Calculations on Al6Ti12C5N [P-31m] with DFT-LDA (remark: doubtful: it includes the strain energy of another functional's geometry) yield a mixing energy relative to Ti2AlN and Ti2AlC in the P63/mmc structure of -5.540 meV/atom.